Computed values

Compound & Space group & Case & Functional & Remark & Result \\
\hline
Br-transfer step from adsorbed SiH3Br to the Mo(110) surface, SiH3Br* → SiH3* + Br* & - & - & optB88-vdW//rev-vdW-DF2 & not checked against measurements & reaction energy (each species adsorbed separately) -1.22 eV \\
θ-CuAl2 & I4/mcm & Hf on Cu's site & RPBE & not checked against measurements & relaxation volume 20.5 Å³; slope of the formation energy with tensile biaxial strain in the (001) plane -126 meV/%; slope of the formation energy with tensile strain under uniaxial stress along [100] -40 meV/% \\
asymmetric 27.8° grain boundary (2 -8 7)/(-10 4 1) (Σ13) in CsCl-type IrAl & - & - & r²SCAN + Landauer transport & this method missed its lab check on pure metals' clean boundaries; a form of nearly equal energy has another resistance; may not be converged & specific resistance 7.40 fΩ m²; mean electron reflection probability (incident from the (2 -8 7) grain) 69.6 %; mean electron reflection probability (incident from the (-10 4 1) grain) 70.2 %; Landauer conductance per area 0.09454 ×10¹⁵ S/m² \\
Y- and Nb-codoped o-ZrO2 (Pca2₁), Y at 6.25% and Nb at 6.25% of the cation sublattice & - & (001) film, biaxial strain ε = -2%, one Zr28Y2Nb2O64 quasirandom cell, lowest-lying unconstrained +P to −P path found, 32 f.u. & r²SCAN+rVV10 & - & volume per cation site (at the transition state) 33.18 Å³; theoretical band gap (at the transition state) 3.61 eV \\
fluorinated α-Al2O3(1-102), with 8.2 terminal F and 8.2 bridging F per nm² & - & band of the Al-F stretch of F bonded to Al (mixed with the motion of the slab's own bonds; the higher in wavenumber of 2 such; one mode per cell), simulation cell of 1.2 nm² & PBEsol & - & mean length of the stretching bonds 1.634 Å \\
amorphous SiOCN with 11 at.% H (Si40O40N18C10H14 model) & - & one CO2 molecule, bottleneck of a single cell, ring of 10 Si + 3 C + 7 O, center 1.48 Å from nearest unperturbed host atom, min. contact O–H 2.06 Å & transition-state theory on r²SCAN+rVV10 & not checked against measurements; the glass is a bond-switching model; for the intact gas, which may also react with the glass; uncertain by an order of magnitude or more; a real film may be far more permeable & log10 of the permeability in mol/(m s Pa) (that cell's, dilute gas, 200 °C) -22.4; log10 of the permeability in mol/(m s Pa) (that cell's, dilute gas, 400 °C) -20.4 \\
alpha-quartz silica & - & F interstitial defect, charge 0, spin 1/2, about C1 symmetry, nucleus: Si with 1 F at 1.62 Å and 4 O at 1.62 to 2.04 Å, 2.04 Å from the atom with the most spin & HSE06 & - & net spin on the atom (in its Voronoi cell) -0.009 electrons; net s spin on the atom (in its PAW sphere) -0.001 electrons; net p spin on the atom (in its PAW sphere) -0.004 electrons; net d spin on the atom (in its PAW sphere) -0.003 electrons \\
amorphous multicomponent oxide with In, Ga and Zn cations in a mole ratio of 2:1:2 & - & O atom (bonded to 3 Zn; 3.29 Å from the defect) at an O vacancy holding two H (charge +2; as one H on metal and a hydroxyl; the missing O was bonded to 2 In and 2 Zn; nearest metals In at 2.2 Å, In at 2.6 Å, Zn at 2.7 Å, Zn at 3.0 Å and In at 3.8 Å) & LAK on r²SCAN geometries & such values missed their lab check; a learned potential made the glass; the structure isn't a minimum in HSE06 & quadrupole coupling C_Q of ¹⁷O 4.55 MHz \\